Calculated properties

periclase (magnesium oxide), Pb_Mg, charge state +2, free-carrier scattering neglected, defect concentration 1 × 10²⁰ cm⁻³
functional: HSE06 (partly with r2SCAN force constants) + T-matrix and Boltzmann transport
remark: the same calculation in r2SCAN missed its lab check on dopants that give free carriers; the defect's scattering is probably a little low
lattice thermal conductivity κL at 300 K for a boundary mean free path of 20 nm: 15.5 W m⁻¹ K⁻¹
lattice thermal conductivity κL at 300 K for a boundary mean free path of 100 nm: 22.6 W m⁻¹ K⁻¹
lattice thermal conductivity κL at 300 K for a boundary mean free path of 1000 nm: 28.2 W m⁻¹ K⁻¹

ZnInGaO4 (indium gallium zinc oxide) [R3m, #160], As_In, ordered model, q = +2, n_def = 1×10²⁰ cm⁻³, without phonon-carrier scattering
functional: PBEsol (partly with r2SCAN force constants) + T-matrix and Boltzmann transport
remark: the same calculation in r2SCAN missed its lab check on dopants that give free carriers; the defect's scattering is probably a little low; the real, disordered material conducts heat much less well
lattice thermal conductivity along the c axis at 300 K: 14.8 W m⁻¹ K⁻¹

wurtzite indium nitride, Ta_In, q = +2, w/o free-carrier scattering, directional avg.
functional: PBEsol (partly with r2SCAN force constants) + T-matrix and Boltzmann transport
remark: the same calculation in r2SCAN missed its lab check on dopants that give free carriers; the defect's scattering is probably a little low; from a small supercell, whose images affect the defect strongly; the host's gap nearly or wholly closes in this functional
κ_lat(300 K) at a defect concentration of 1×10¹⁷ cm⁻³: 112 W m⁻¹ K⁻¹
lattice thermal conductivity κL (300 K, 1e18 defects/cm³): 111 W m⁻¹ K⁻¹
lattice thermal conductivity at 300 K for a defect concentration of 1 × 10¹⁹ cm⁻³: 103 W m⁻¹ K⁻¹
lattice contribution to the thermal conductivity at 300 K with 1 × 10²⁰ defects per cm³: 67.3 W m⁻¹ K⁻¹
300 K lattice thermal conductivity at a defect density of 1E21 cm-3: 26.0 W m⁻¹ K⁻¹

zinc-blende boron phosphide, W_B, 1 × 10²⁰ cm⁻³ neutral defects, each with 1 unpaired spin
functional: HSE06 (partly with r2SCAN force constants) + T-matrix and Boltzmann transport
remark: the same calculation in r2SCAN missed its lab check; leaves out scattering by the defect's spin or reorientation; rough, as its electronic state depends on the k-points; the force constants are rough
lattice thermal conductivity κL at 300 K for a boundary mean free path of 20 nm: 25.6 W m⁻¹ K⁻¹
lattice thermal conductivity κL at 300 K for a boundary mean free path of 100 nm: 52.0 W m⁻¹ K⁻¹
lattice thermal conductivity κL at 300 K for a boundary mean free path of 1000 nm: 75.6 W m⁻¹ K⁻¹

zinc-blende gallium phosphide [F-43m, #216], As_i, q = -1, no scattering by free electrons or holes
functional: r2SCAN + T-matrix and Boltzmann transport
remark: this method missed its lab check on dopants that give free carriers; the defect's scattering is probably a little low; rough, as it's largely extrapolated to long waves
300 K lattice thermal conductivity at a defect density of 1E21 cm-3: 8.06 W m⁻¹ K⁻¹

4H-SiC [P63mc], Ta on C's site, 4H polytype, quasi-cubic (k) C site, charge +2, 1 unpaired electron, Ta relaxed off the site, no free-carrier scattering, 1e20 defects/cm³, averaged over directions
functional: PBEsol (partly with r2SCAN force constants) + T-matrix and Boltzmann transport
remark: the same calculation in r2SCAN missed its lab check on dopants that give free carriers; the defect's scattering is probably a little low; leaves out scattering by the defect's spin or reorientation; from a small supercell, whose images affect the defect strongly
LTC at 300 K with the defect modelled solely by changes in interatomic force constants: 160 W m⁻¹ K⁻¹

cubic boron arsenide [F-43m, #216], Na_B, 1×10²⁰ cm⁻³ defects in the -2 charge state, Na displaced on relaxation into an interstitial–vacancy-like pair, without phonon–carrier scattering
functional: PBEsol (partly with r2SCAN force constants) + T-matrix and Boltzmann transport
remark: the same calculation in r2SCAN missed its lab check on dopants that give free carriers; from a small supercell, whose images affect the defect strongly; rough, as a distortion around the defect is nearly unstable
lattice thermal conductivity κL at 300 K in the mass-only approximation for defect scattering: 955 W m⁻¹ K⁻¹
LTC at 300 K with the defect modelled solely by changes in interatomic force constants: 91.2 W m⁻¹ K⁻¹

wurtzite AlN [P63mc], Ti on Al's site, neutral, 1 unpaired electron, 1e20 defects/cm³, averaged over directions
functional: HSE06 (partly with r2SCAN force constants) + T-matrix and Boltzmann transport
remark: the same calculation in r2SCAN missed its lab check; leaves out scattering by the defect's spin or reorientation
LTC at 300 K with the defect modelled solely by changes in interatomic force constants: 188 W m⁻¹ K⁻¹

α-alumina [R-3c, #167], Se_O, 1×10²⁰ cm⁻³ defects in the +4 charge state, Se displaced on relaxation into an interstitial–vacancy-like pair, without phonon–carrier scattering
functional: PBEsol (partly with r2SCAN force constants) + T-matrix and Boltzmann transport
remark: the same calculation in r2SCAN missed its lab check on dopants that give free carriers; the defect's scattering is probably a little low
κ_lat perpendicular to c at 300 K: 21.3 W m⁻¹ K⁻¹
lattice thermal conductivity along the c axis at 300 K: 21.7 W m⁻¹ K⁻¹

diamond-cubic germanium, Pt_i, uncharged
functional: r2SCAN + T-matrix and Boltzmann transport
remark: this method missed its lab check
κ_lat(300 K) at a defect concentration of 1×10¹⁷ cm⁻³: 60.1 W m⁻¹ K⁻¹
lattice thermal conductivity κL (300 K, 1e18 defects/cm³): 58.2 W m⁻¹ K⁻¹
lattice thermal conductivity at 300 K for a defect concentration of 1 × 10¹⁹ cm⁻³: 49.5 W m⁻¹ K⁻¹
lattice contribution to the thermal conductivity at 300 K with 1 × 10²⁰ defects per cm³: 27.8 W m⁻¹ K⁻¹
300 K lattice thermal conductivity at a defect density of 1E21 cm-3: 9.49 W m⁻¹ K⁻¹

wurtzite BeO [P63mc], P on Be's site, charge +1, no free-carrier scattering, 1e20 defects/cm³, averaged over directions
functional: PBEsol (partly with r2SCAN force constants) + T-matrix and Boltzmann transport
remark: the same calculation in r2SCAN missed its lab check on dopants that give free carriers; the defect's scattering is probably a little low; from a small supercell, whose images affect the defect strongly; rough, as an atom is too loosely held to be harmonic
lattice thermal conductivity κL at 300 K for a boundary mean free path of 20 nm: 39.9 W m⁻¹ K⁻¹
lattice thermal conductivity κL at 300 K for a boundary mean free path of 100 nm: 76.3 W m⁻¹ K⁻¹
lattice thermal conductivity κL at 300 K for a boundary mean free path of 1000 nm: 104 W m⁻¹ K⁻¹

cubic diamond (carbon), I_C, net charge: +2, unpaired electrons: 1, free-carrier scattering omitted
functional: r2SCAN + T-matrix and Boltzmann transport
remark: this method missed its lab check on dopants that give free carriers; leaves out scattering by the defect's spin or reorientation; rough, as it's largely extrapolated to long waves
300 K lattice thermal conductivity at a defect density of 1E21 cm-3: 75.5 W m⁻¹ K⁻¹

beta-Ga2O3 [C2/m], Ni on Ga's site, octahedral Ga site, charge +1, no free-carrier scattering, 1e20 defects/cm³, averaged over directions
functional: HSE06 (partly with r2SCAN force constants) + T-matrix and Boltzmann transport
remark: the same calculation in r2SCAN missed its lab check on dopants that give free carriers; the change in the bonds probably reaches beyond the atoms calculated
lattice thermal conductivity κL at 300 K in the mass-only approximation for defect scattering: 16.2 W m⁻¹ K⁻¹

zinc-blende InAs [F-43m], W on In's site, charge +1, 2 unpaired electrons, no free-carrier scattering
functional: HSE06 (partly with r2SCAN force constants) + T-matrix and Boltzmann transport
remark: the same calculation in r2SCAN missed its lab check on dopants that give free carriers; the defect's scattering is probably a little low; leaves out scattering by the defect's spin or reorientation
κ_lat(300 K) at a defect concentration of 1×10¹⁷ cm⁻³: 27.2 W m⁻¹ K⁻¹
lattice thermal conductivity κL (300 K, 1e18 defects/cm³): 27.1 W m⁻¹ K⁻¹
lattice thermal conductivity at 300 K for a defect concentration of 1 × 10¹⁹ cm⁻³: 26.1 W m⁻¹ K⁻¹
lattice contribution to the thermal conductivity at 300 K with 1 × 10²⁰ defects per cm³: 20.0 W m⁻¹ K⁻¹
300 K lattice thermal conductivity at a defect density of 1E21 cm-3: 9.46 W m⁻¹ K⁻¹

β-Si3N4 [P63/m], P on Si's site, charge -3, P relaxed off the site, like an interstitial beside a vacancy, no free-carrier scattering, 1e20 defects/cm³, averaged over directions
functional: HSE06 (partly with r2SCAN force constants) + T-matrix and Boltzmann transport
remark: the same calculation in r2SCAN missed its lab check on dopants that give free carriers; may not be converged in the phonon mesh; this method makes the pure crystal's conductivity far too high
lattice thermal conductivity κL at 300 K in the mass-only approximation for defect scattering: 203 W m⁻¹ K⁻¹

zincite (zinc oxide), Na_i, charge state +1, free-carrier scattering neglected, defect concentration 1 × 10²⁰ cm⁻³, directionally averaged
functional: HSE06 (partly with r2SCAN force constants) + T-matrix and Boltzmann transport
remark: the same calculation in r2SCAN missed its lab check on dopants that give free carriers; the defect's scattering is probably a little low
lattice thermal conductivity κL at 300 K for a boundary mean free path of 20 nm: 8.71 W m⁻¹ K⁻¹
lattice thermal conductivity κL at 300 K for a boundary mean free path of 100 nm: 15.9 W m⁻¹ K⁻¹
lattice thermal conductivity κL at 300 K for a boundary mean free path of 1000 nm: 27.0 W m⁻¹ K⁻¹

monoclinic HfO2 [P21/c], interstitial Mg, charge +2, no free-carrier scattering, 1e20 defects/cm³, axes a < b < c
functional: HSE06 (partly with r2SCAN force constants) + T-matrix and Boltzmann transport
remark: the same calculation in r2SCAN missed its lab check on dopants that give free carriers; the defect's scattering is probably a little low; the host's anharmonic force constants fit less well than usual
lattice contribution to the thermal conductivity parallel to a at 300 K: 11.1 W m⁻¹ K⁻¹
κph (∥ b, T = 300 K): 11.5 W m⁻¹ K⁻¹
κ_lat normal to the ab plane at 300 K: 9.52 W m⁻¹ K⁻¹

zinc-blende ZnSe [F-43m, #216], B_Se, charge state -1, 2 unpaired electrons, free-carrier scattering neglected, defect concentration 1 × 10²⁰ cm⁻³
functional: r2SCAN + T-matrix and Boltzmann transport
remark: this method missed its lab check on dopants that give free carriers; the defect's scattering is probably a little low; leaves out scattering by the defect's spin or reorientation
LTC at 300 K with the defect modelled solely by changes in interatomic force constants: 14.6 W m⁻¹ K⁻¹